Computed values

Formula	Symmetry	Functional	Result
CsLiNpBr6	P-31c, No. 163	r2SCAN+rVV10 shifted to the HSE06 gap	ordinary refractive index at 589 nm 1.78; index of refraction for c-polarized light (589 nm) 1.76
BaH2Br4	Fdd2, No. 43	r2SCAN+rVV10	V/N 27 Å³/atom